Lu2CoAl3 (P63/mmc) | DFT-r2SCAN | G 73.1 GPa | elastic modulus 175 GPa | Poisson coefficient 0.20 | mass per unit volume 7.65 g/cm³ | bulk modulus (K) 96.6 GPa | A^U 0.01